DFT results

According to dielectric-dependent PBE0, the amorphous Zr0.6La0.4O1.8–GaN interface (remark: a learned potential made the glass) has a theoretical band-gap energy of the gate insulator of 5.533 eV.

At the r2SCAN+rVV10 level, I-42m Cu2CdSiTe4 (110) with an I4/mmm SrO2 (001) overlayer shows a work of separation (WoS) of 0.29 J/m², a smallest cross-interface atomic separation of 1.94 Å and a dipole-induced potential shift at the interface of -1.20 eV.

According to r2SCAN+rVV10, Pm-3m HoMg(110) on P63/mmc V2AlC(0001) has a work of separation (WoS) of 3.23 J/m², a smallest cross-interface atomic separation of 2.73 Å and a contact potential difference (CPD) of -1.06 eV.

At the r2SCAN+rVV10 with HSE06 band edges level, P6_3/mmc Lu (0001) on an Ia-3 Dy2O3 (110) substrate (remark: this method failed a lab check: a barrier's change between two metals on one substrate; 4f levels left out) shows an n-type SBH of 0.88 eV and a p-type SBH of 4.61 eV.

According to HSE06 + spin-orbit coupling, the junction between CdSe and Hg0.0625Zn0.9375Te on a (001) Hg0.0625Zn0.9375Te substrate has a CBO (Hg0.0625Zn0.9375Te − CdSe) of 1.186 eV, a VBO (CdSe − Hg0.0625Zn0.9375Te) of -0.803 eV, a theoretical Eg(CdSe) of 1.387 eV and a theoretical Eg(Hg0.0625Zn0.9375Te) of 1.771 eV.

At the r2SCAN+rVV10 level, Fm-3m CsF (110) with a P2/c InNbO4 (110) overlayer shows a work of separation (WoS) of 0.69 J/m², a smallest cross-interface atomic separation of 2.07 Å and a dipole-induced potential shift at the interface of 2.32 eV.

According to r2SCAN+rVV10, Im-3m Fe (110) with a Fm-3m BaF2 (110) overlayer (remark: this method missed its lab check) has an out-of-plane static dielectric constant of the film material (bulk value) of 7.33 and a bulk electronic dielectric constant of the film material normal to the interface of 2.30.

According to r2SCAN+rVV10, Pm-3m Po (110) with a F-43m NiMnSb (110) overlayer has a work of separation (WoS) of 1.33 J/m², a smallest cross-interface atomic separation of 2.61 Å and a contact potential difference (CPD) of -0.05 eV.

According to r2SCAN+rVV10 with HSE06 band edges, Fd-3m Ge (100) covered by I-42d MgGeP2 (001) (remark: this method missed its lab check) has a VBO (MgGeP2 − Ge) of -1.10 eV and a CBO (MgGeP2 − Ge) of 0.32 eV.

At the r2SCAN+rVV10 level, the Pd (111)/TiAl-terminated Ti3AlN (001) (antiperovskite type) interface shows a metal–substrate distance of 1.96 Å.

At the HSE06 + spin-orbit coupling level, AlN/Al0.6875Ga0.3125N on Al0.6875Ga0.3125N(0001) (remark: this method failed a lab check: barrier for holes) shows a VBO (AlN − Al0.6875Ga0.3125N) of -0.154 eV.

According to r2SCAN+rVV10, Fm-3m AgCl (100) with a Cmcm YGe (001) overlayer (remark: this method failed a lab check: work of separation) has a work of separation (WoS) of 1.70 J/m².

At the HSE level, Cl as an interstitial at the interface of Ti(0001) on 4H-SiC(0001) (3.05×10¹⁴ per cm²) (remark: the cell has a built-in field; a lone dopant may differ; an idealized interface; the same calculation in r2SCAN failed its lab check on Si and Ge) shows a barrier height for electrons (ΦB,n) of 1.07 eV and a φB,p of 2.07 eV.

At the r2SCAN+rVV10 level, Cmc2_1 Ag2GeS3 (100) with a P2_1/c ZrO2 (11-1) overlayer shows a work of separation (WoS) of 0.41 J/m², a smallest cross-interface atomic separation of 2.38 Å and a dipole-induced potential shift at the interface of -0.31 eV.

According to r2SCAN+rVV10 with HSE06 band edges, Pnma LaYO3 (100) covered by I-42m Cu2CdSiTe4 (110) has a VBO (Cu2CdSiTe4 − LaYO3) of 1.97 eV and a CBO (Cu2CdSiTe4 − LaYO3) of -3.25 eV.

At the r2SCAN+rVV10 level, Cu(001) on LiCl(110) (rock salt structure) shows a metal–substrate distance of 2.45 Å.

At the r2SCAN+rVV10 level, the CuAu (101)/Si2N2O (010) (sinoite type) interface (remark: this method failed its lab check) shows an interfacial cleavage energy of 1.96 J/m², a work of adhesion (limited to the metal's work of cohesion) of 1.96 J/m² and a Young's contact angle of 67 °.

At the r2SCAN+rVV10 level, P6_3/mmc InSe (0001) with a Fm-3m TiN (100) overlayer (remark: this method failed a lab check: work of separation) shows a work of separation (WoS) of 0.52 J/m².

At the r2SCAN+rVV10 level, F-43m AlP (110) with a Fm-3m Co2MnAl (110) overlayer shows a smallest cross-interface atomic separation of 2.27 Å and a dipole-induced potential shift at the interface of 0.32 eV.

According to r2SCAN+rVV10 with HSE06 band edges, R-3m YOF (0001) covered by P2_1/c Bi2O3 (11-1) has a VBO (Bi2O3 − YOF) of 1.34 eV.

According to r2SCAN+rVV10 with HSE06 band edges, Ima2 Ca2Ga2O5 (010) covered by F-43m BeSe (110) has a VBO (BeSe − Ca2Ga2O5) of 1.87 eV and a CBO (BeSe − Ca2Ga2O5) of 1.20 eV.

According to r²SCAN, the amorphous Be0.7Ga0.3O1.15–GaN interface (remark: a learned potential made the glass) has an insulator mass density ρ of 3.323 g/cc and an insulator ε∞ of 2.803.

According to r2SCAN+rVV10, I-42d SiO2(001) on Fm-3m LuN(100) has a work of separation (WoS) of 3.07 J/m², a smallest cross-interface atomic separation of 1.78 Å and a dipole-induced potential shift at the interface of 4.36 eV.

At the r²SCAN level, Si (110) covered by CaSi, with interfacial Be shows an interfacial energy of 0.68 J/m².